Computed values

HfTiGa4Al6 in I-42m was studied in r2SCAN+D3(BJ)-ATM (remark: doubtful: the cell and its end members may not have kept one structure), where its formation energy referenced to the P4̄m2 phases of HfGa₂Al₃ and TiGa₂Al₃ equals 6.424 meV/atom.